{"compound": "2H-WSe2", "space_group": "P63/mmc", "system": "O on Se's site next to P on Se's site, 2H polytype, at the measured lattice, charge -1, C3v symmetry, local vibrational mode: the 2nd highest of 5, 2-fold degenerate", "method": "DFT (PBEsol)", "harmonic vibrational wavenumber [cm-1]": 474}
{"compound": "wurtzite zinc oxide", "space_group": "P6₃mc", "system": "Li_{Zn}-V_{O} complex, charge 0, spin 1/2, about Cs symmetry, nucleus: Zn with 3 O at 1.94 to 1.95 Å, with the most spin, mean of 2 alike", "method": "DD-PBE0 on HSE06 geometries", "remark": "this charge is never the stable one; the isotropic part lacks core polarization", "a_iso(⁶⁷Zn) [MHz]": 120, "axial component (A∥ − A_iso)/2 of the ⁶⁷Zn hyperfine tensor [MHz]": 6.96}
{"compound": "shorted metal-ferroelectric-metal structure of Pca2_1 Hf₀.₅Zr₀.₅O₂(111) with Ru(0001) as top and bottom electrodes", "system": "6 cation planes thick, ordered alloy, hcp Ru strained to fit the film, abrupt single-domain model, polarization counted from cubic fluorite, with Hf in place of all the outermost cations at its top interface, polarized toward the top interface", "method": "r²SCAN+rVV10", "remark": "not checked against measurements", "P_⊥ (E = 0, mid-film structure, vs. cubic fluorite) [μC/cm²]": 33.7, "electric flux density at the center of the film [μC/cm²]": 34.0, "mid-film strain along the film normal, referenced to bulk with identical in-plane lattice constants [%]": 0.1, "mean out-of-plane polar cation–anion off-centring in the bulk material [Å]": 0.17}
{"compound": "unpassivated surface of amorphous Al₂O₃", "system": "etch step CF3I(g) → CF3 (on 1 O) + I (on 1 Al), with the surface's O-Al and O-Al formed, and O-Al parted (CF3I breaking its C-I bond), 1.11 nm² cell", "method": "r²SCAN+rVV10", "remark": "one patch of a glass that a learned potential made", "slab HOMO energy vs. vacuum before the reaction step [eV]": -7.20, "E_LUMO − E_vac of the slab before reaction [eV]": -2.90, "difference in outward supercell dipole between the transition state and the starting surface (TS minus surface) [e Å]": 0.51}
{"compound": "rock-salt magnesium oxide", "system": "Ge_{Mg} center, net spin 1 μB at charge +1 and 0 μB at charge 0", "method": "r²SCAN + one-dimensional multiphonon theory with HSE06 coupling", "remark": "one charge is never the lowest (negative U); from an extrapolated curve; other routes probably dominate; such values missed their lab check badly, and real capture can be far faster", "electron capture cross-section σ_n at 300 K via direct multiphonon emission, defect charge q = +1 before capture [cm²]": 7.6e-15}
{"compound": "wurtzite aluminum nitride", "system": "Ca_{Al}-Zr_{Al} complex, charge -1, spin 1/2, about Cs symmetry, nucleus: N with 3 Al at 1.88 Å and 1 Zr at 2.15 Å, 2.15 Å from the atom with the most spin", "method": "r²SCAN on HSE06 geometries", "¹⁴N NQCC [MHz]": -0.78, "N↑ − N↓ in the atom's Voronoi cell [electrons]": 0.049}
{"compound": "rutile titanium dioxide", "system": "V_{Ti} center, net spin 1 μB at charge -1 and 0 μB at charge -2, in a metastable form at charge -2", "method": "HISS", "remark": "one charge is never the lowest (negative U); depends on the cell's size; the host also self-traps holes; from an extrapolated curve; such barriers missed their lab check, and real ones can be far lower", "classical hole-capture energy barrier from the crossing of the configuration-coordinate curves, initial charge -2 [eV]": 0.04}
{"compound": "H₂F₃⁻-mediated Si–N bond scission in the SiCN model cluster Si(CH₂SiH₃)(OH)₂-NHSiH₃ in water", "system": "3 further explicit waters, etchant at 1 mol/L, associative path", "method": "ωB97M-V/C-PCM//B3LYP-D4", "remark": "this method missed its lab check; ωB97M-V's Si-N barriers are far below those from measured etch rates", "Δ‡G at 25 °C (greatest increase from the reactants or any preceding local minimum) [kJ mol⁻¹]": 63.5, "log10 of the pseudo-first-order Eyring rate constant per bond in s⁻¹ at 25 °C and 1 mol/L etchant": 1.7}
{"compound": "clean (110) surface of molybdenum", "system": "band of the Si-H stretch of SiH bonded to three Mo (one mode per cell) at the reacting site before the step SiH3* → SiH2* + H* (earlier: SiH4 dissociates at its bond to H), 1.1 nm² cell", "method": "DFT (PBEsol)", "remark": "such values missed their lab check in r2SCAN+rVV10", "ω_harm [cm-1]": 2129}
{"compound": "clean (110)-oriented InAs surface", "system": "reaction Zn(CH3)2(g) → ZnCH3* + CH3* (dissociative adsorption; ZnCH3 goes to the As atom and CH3 to the In atom) at two bonded surface atoms (bare In and bare As), 1.57 nm² cell", "method": "transition-state theory on rev-vdW-DF2//r²SCAN+rVV10", "remark": "r2SCAN+rVV10 missed its lab check on barriers", "log10(rate/s⁻¹) per free site from the gas at 1 Torr, 400 °C": 2.5, "log10(rate/s⁻¹) per free site from the gas at 1 Torr, 550 °C": 2.4, "log10(rate/s⁻¹) per free site from the gas at 1 Torr, 700 °C": 2.4, "log10(k/s⁻¹) from the adsorbed state at 400 °C": 9.9, "log10(k/s⁻¹) from the adsorbed state at 550 °C": 10.4, "log10(k/s⁻¹) from the adsorbed state at 700 °C": 10.8}
{"compound": "3C-gallium phosphide", "system": "Hg_{Ga} center, charge 0, spin 1/2, about Cs symmetry, nucleus: P with 3 Ga at 2.33 to 2.34 Å and 1 Hg at 2.54 Å, with the most spin", "method": "hybrid DFT (HSE06)", "remark": "probably depends on the cell's size; sensitive to the k-mesh; the isotropic part lacks core polarization", "eigenvalue of A(³¹P) closest to zero [MHz]": -10.1, "³¹P hyperfine parameter A_yy (principal value of intermediate magnitude) [MHz]": -10.9, "largest-magnitude principal value of the ³¹P hyperfine tensor [MHz]": 229}
{"compound": "Al(N(CH3)2)2 adsorbed on Al/Co-terminated CoAl(110) precovered with 14.3 Al per nm²", "system": "0.91 nm² cell", "method": "r²SCAN+rVV10//rev-vdW-DF2", "remark": "the same calculation in rev-vdW-DF2 missed its lab check on clean surfaces; the slab's lower magnetic state isn't used", "formation energy w.r.t. Al(s) + CH₄(g) + NH₃(g) + H₂(g) [eV]": 1.03, "change in adsorption energy relative to the clean surface (positive = weaker binding) [eV]": -0.56}
{"compound": "amorphous Ga-Zn oxide (Ga:Zn = 1:5)", "system": "O atom (neighbours Ga at 1.82 Å (which has 4 O), Zn at 1.93 Å (4 O), Zn at 1.96 Å (3 O); 2.5 Å from the defect) at an O vacancy (charge 0; the missing O was bonded to 1 Ga and 3 Zn; nearest metals Zn at 1.5 Å, Zn at 1.6 Å, Zn at 1.6 Å, Ga at 2.6 Å and Zn at 3.2 Å)", "method": "r²SCAN ΔSCF", "remark": "not checked against measurements; a learned potential made the glass", "O 1s core-level binding energy shift relative to the O average in the defect-free film [eV]": -0.70}
{"compound": "pseudomorphic Ag/c-TaN(100) with a clean substrate surface", "system": "2 monolayers", "method": "r²SCAN+rVV10", "remark": "includes a change of the substrate itself; a soft, vacancy-free slab, unlike the real crystal", "Bader atomic charge averaged over the first layer [e]": -0.16}
{"compound": "Si₂CN₄ (silicon carbodiimide nitride)", "space_group": "Aea2", "system": "Sc_{C} center", "method": "DFT (r2SCAN)", "remark": "this charge state isn't settled", "Bader charge on Sc for defect charge state q = +3 [e]": 1.87, "Bader charge on Sc for defect charge state q = +2 [e]": 1.90, "Bader charge on Sc for defect charge state q = +1 [e]": 1.86, "Bader charge on Sc for defect charge state q = 0 [e]": 1.85, "Bader charge on Sc for defect charge state q = -1 [e]": 1.89, "Bader charge on Sc for defect charge state q = -2 [e]": 1.94}
{"compound": "amorphous InGaO_x (In/Ga = 1/5)", "system": "In atom (bonded to 5 O; to 4 O without the defect; 3.05 Å from the defect) at an O vacancy (charge +2; the missing O was bonded to 1 In and 2 Ga; nearest metals Ga at 2.4 Å, Ga at 2.6 Å, In at 2.6 Å, In at 3.0 Å and Ga at 3.1 Å)", "method": "LAK on r²SCAN geometries", "remark": "such values missed their lab check, which had only other elements; a learned potential made the glass; includes a lasting rearrangement of the glass", "indium-115 quadrupolar coupling C_Q [MHz]": -305}
{"compound": "V_Ga–H complex near the a-HfO₂/a-InGa₃Zn₂O₈ interface", "system": "3.0 Å into the amorphous InGa3Zn2O8 from interface 1", "method": "HISS", "remark": "one site in one model; the defect moves or rebonds away from this site; includes a wider rearrangement of the stack; the passivant doesn't stay bonded at the defect; an unsure charge correction; not checked against measurements", "dissociation energy for release of a free H atom, E_F = E_VBM of a-InGa₃Zn₂O₈ [eV]": 6.55}
{"compound": "one Se atom on free-standing graphene with a single C vacancy whose 3 rim atoms are replaced by N", "method": "r²SCAN+rVV10", "remark": "r2SCAN+rVV10 missed the one such barrier measured; bonds of the sheet break open", "transition-state energy E_TS for penetration (isolated-atom reference) [eV]": 1.95}
{"compound": "N₂H₄* dissociation to 2 NH₂* on the Ir(211) surface covered with 9.1 NH per nm²", "system": "1.09 nm² cell", "method": "harmonic transition-state theory on RPBE//rev-vdW-DF2", "remark": "the layer rearranges into a higher form than its reference, and a lower one may exist; the barrier may be too high, as the path starts above the reactants' lowest state; the saddle has no imaginary mode on a rigid slab; the barrier may be too low, as DFT didn't follow the whole path", "log10 of the reverse reaction rate per site in s⁻¹ at unit coverages and 300 °C": -3.5}
{"compound": "amorphous GaZnO_x (Ga/Zn = 1/2)", "system": "O atom (bonded to 1 Ga and 2 Zn at 1.82 to 2.00 Å), defect-free, quenched sample 6", "method": "r²SCAN with semicore states", "remark": "such values missed their lab check; a learned potential made the glass", "¹⁷O QCC (C_Q) [MHz]": 4.64}
{"compound": "SiBr₃N(CH₃)₂* → SiBr₂N(CH₃)₂* + Br* on Si-terminated HfSi(210) (b < c < a)", "method": "r²SCAN+rVV10//rev-vdW-DF2", "remark": "not checked against measurements; a bond is so stretched that an adsorbate may be little more than its pieces", "ΔE of reaction with adsorbates at infinite separation [eV]": -1.62}
{"compound": "amorphous In-Ga-Zn oxide (In:Ga:Zn = 4:1:1)", "system": "O atom (bonded to 4 In; 3.05 Å from the defect) at interstitial H (charge -1; as a hydroxyl; nearest metals Ga at 2.4 Å, In at 2.7 Å, In at 2.7 Å, In at 2.9 Å and In at 3.1 Å)", "method": "LAK on r²SCAN geometries", "remark": "such values missed their lab check; a learned potential made the glass; metals trap two of the electrons, and in HSE06 such forms are almost never as stable as charge +1; includes a lasting rearrangement of the glass", "¹⁷O QCC (C_Q) [MHz]": 2.93}
{"compound": "ZnO (wurtzite), Ca content 25% of cation sites", "system": "(0001) film at +2% biaxial strain, one quasi-random Zn36Ca12O48 cell, uniform polarization reversal through the layered hexagonal structure", "method": "DFT (PBEsol)", "remark": "the same calculation in r2SCAN+rVV10 missed its lab check; real films switch at far lower fields", "intrinsic switching field from the maximum slope of the energy path, forward [MV/cm]": 14.4, "intrinsic coercive field for backward switching, from the steepest slope of the energy path [MV/cm]": 13.9}
{"compound": "the second transition state in the aqueous cleavage of the Zr-O bond of Zr(OH)3-OZr(OH)3 (a cluster model of ZrO2) by HF2⁻", "system": "3 further explicit waters, etchant at 1 mol/L, a path on which the metal first binds the new group; at this point: Zr-F forms", "method": "B3LYP-D4/C-PCM", "internuclear distance of the scissile Zr–O bond to the leaving group [Å]": 2.210, "magnitude of the imaginary frequency ν‡ [cm-1]": 62, "∠(forming bond, bond to LG) [deg]": 60}